{"formula": "slab model of the orthorhombic Pca21 HfO2 (001) surface (free-standing, 6 cation layers)", "case": "polar along c, added NH2⁻/H⁺ ion pairs at 1 per 26 Å² cell, anion on the positive face and cation on the negative", "xc": "r²SCAN+rVV10", "remark": "the same calculation in HSE06 missed its lab check; sensitive to the arrangement of H; the k-mesh can miss a band edge", "ionization energy (IE) from the bulk VBM at the face with positive polarization charge [eV]": 5.58, "bulk-referenced IP on the negative side of the polarization [eV]": 6.87}
{"formula": "m-ZrO2 (-101) slab in vacuum (P21/c, 8 cation layers)", "case": "each face losing 1 O per 35 Å² and gaining 2 F for every O lost", "xc": "one-shot HSE06 on r²SCAN+rVV10 orbitals and geometries", "remark": "not checked against measurements; the k-mesh can miss a band edge", "mean ionization potential (IP) of the top and bottom surfaces [eV]": 9.36, "mean electron affinity of the two faces [eV]": 3.86, "calculated band gap (counting any surface states) [eV]": 5.49}